1. ordered GaAs0.4Sb0.6(100) (I-4m2, no. 119), 4.2 Å thick film: r2SCAN+rVV10 E_vac − E_CBM 3.95 eV
2. CsO4Br (I41/amd), (001) surface, 18.5 Å film: GGA-PBEsol E_vac − E_CBM 3.97 eV
3. GaZnAgS3(010) (Cm, no. 8), 3.8 Å thick film: HISS E_vac − E_CBM 3.07 eV
4. SnPb2S3, (100)-oriented film, ~8 Å thick ({110} of the parent cubic lattice): vdW-DF3-opt1 E_vac − E_CBM 3.65 eV
5. CrEuO3, (001)-oriented film, ≈8-Å-thick layer: HSE (remark: not the ground state; doubtful) E_vac − E_CBM 4.71 eV
6. anatase TiO2(110), 4.0 Å thick film: r²SCAN E_vac − E_CBM 4.04 eV [measured: TiO2 (anatase, I41/amd): electron affinity = 3.9 eV]
7. KTlI2 (R-3m), (11-20) surface, 12.3 Å film: HSEsol E_vac − E_CBM 2.23 eV
8. VCuRb2S4(010) (Fddd, no. 70), 16.6 Å thick film: GGA-PBEsol E_vac − E_CBM 3.77 eV
9. ordered HgSe0.6Te0.4(100) (Imm2, no. 44), 8.9 Å thick film: HSE (remark: doubtful: the cells may differ in a second way, such as a distortion that only some of them made, so their differences needn't come from the stated change) E_vac − E_CBM 4.32 eV
10. SnLiBr3(010) (P21/m, no. 11), 4.3 Å thick film: r²SCAN E_vac − E_CBM 2.79 eV
11. Mo2S2SeTe (Pm), sheet, 1 layer: rVV10 (remark: doubtful) E_vac − E_CBM 3.93 eV
12. Sn2SrRb2Se4(010) (C2/m, no. 12), 8.4 Å thick film: HSE12s E_vac − E_CBM 2.52 eV
13. In3Ga2As2Sb3 (R3m), (11-20) surface, 8.8 Å film: GGA-PBEsol E_vac − E_CBM 3.97 eV
14. Cu2SnS2Se (Cmc21), (110) surface, 11.6 Å film: optB86b-vdW E_vac − E_CBM 4.95 eV
15. ZnCdMgS3(010) (Imm2, no. 44), 7.9 Å thick film: MS2 E_vac − E_CBM 3.63 eV
16. P2S3 (Pmn21, no. 31), atomically thin sheet, layer count 1: HSE12s E_vac − E_CBM 3.23 eV
17. wurtzite-derived Mg2SbN3(110), 15.4 Å thick film: PBEsol+D3(BJ) E_vac − E_CBM 3.96 eV
18. GaIn3ScN5(11-20) (R3m, no. 160), 5.2 Å thick film: AM05 E_vac − E_CBM 3.76 eV
19. Sr2PdO4 (Pbam), (010) surface, 14.6 Å film: GGA-PBEsol E_vac − E_CBM 3.18 eV
20. ordered Cd0.5Hg0.5Te(100) (Pnma, no. 62), 11.6 Å thick film: r²SCAN E_vac − E_CBM 4.27 eV
21. PdPbF6 (R-3m), (11-20) surface, 7.3 Å film: r²SCAN E_vac − E_CBM 6.93 eV
22. Hg3BeTe4(100) (I-42m, no. 121), 6.3 Å thick film: GGA-PBEsol E_vac − E_CBM 4.30 eV
23. B-Ta2O5(110), 9.1 Å thick film: HSEsol E_vac − E_CBM 3.23 eV [measured: Ta2O5 (phase not stated): electron affinity = 3.3 eV]
24. SnCdRb2Cl6(10-10) (R-3, no. 148), 4.4 Å thick film: rVV10 E_vac − E_CBM 2.92 eV
25. BiSb2GaSe6 (Cm, no. 8), atomically thin sheet, 3L: HSEsol+SOC (remark: doubtful) E_vac − E_CBM 5.14 eV
26. ordered Cs0.5Li0.5I(001) (P4/nmm, no. 129), 10.5 Å thick film: r²SCAN E_vac − E_CBM 1.35 eV
27. Bi2SSeI2, point defect Cl_I (site 2 of 2) in a sheet, site fraction 1/12: BLYP (remark: doubtful) E_vac − E_CBM 4.16 eV
28. GaCd2CuS4(010) (Cm, no. 8), 5.8 Å thick film: GGA-PBEsol E_vac − E_CBM 4.24 eV
29. ordered In0.2Al0.8P(100) (I-4, no. 82), 8.8 Å thick film: GGA-PBEsol E_vac − E_CBM 5.05 eV
30. BiAlO4(100) (Cmmm, no. 65), 6.5 Å thick film: r²SCAN E_vac − E_CBM 7.24 eV
31. Ca2AlTaO6 (P21/c), (010) surface, 10.8 Å film: GGA-PBEsol E_vac − E_CBM 2.49 eV
32. Ca3PbH2 (Cmcm), (110) surface, 20.8 Å film: GGA-PBEsol E_vac − E_CBM 2.85 eV